First-principles data

Compound & Case & Functional & Vertical ionization energy [eV] \\
\hline
gaseous GeFCl3 & name: trichlorofluorogermane & ωB97M-V//ωB97X-D3(BJ) & 12.32 \\